Computed values

Q: What does AM05 give for the point defect Ge_{Si} in PtY2Si3 (space group No. 191) (1 in 12)?
A: The electronic density of states near the Fermi level (within about 0.4 eV) is 0.336 states/eV per atom.

Q: What does GAM give for Ca4Ag2ZnGa (space group R-3m)?
A: The electronic density of states near the Fermi level (within about 0.2 eV) is 0.586 states/eV per atom.